Computed values

Task: estimate the r2SCAN result for tetragonal Zn₃CoN (P4/mmm, No. 123) (+1% [001] uniaxial strain).
Answer: unit-cell parameter a 4.130 angstrom, unit-cell parameter c 3.664 angstrom, volumetric mass density 7.150 g/cm³, average nearest-neighbor distance 2.111 angstrom, shortest center-to-vertex distance in the Co coordination polyhedron 1.832 angstrom and longest Co–X distance (X = first-shell neighbor) 1.832 angstrom